crystal & space group & method & result \\
\hline
Na$_4$Cl & R-3m & r2SCAN & formation energy from the elements -0.77 eV/atom \\
RbTi$_4$Ge$_4$Te$_4$ & Cmmm & r2SCAN & mass density 5.48 g/cm³; E$_{hull}$ (compound itself excluded from the hull) 7 meV/atom; atomization energy per atom 4.11 eV/atom; DOS at the Fermi level 0.37 per eV per atom \\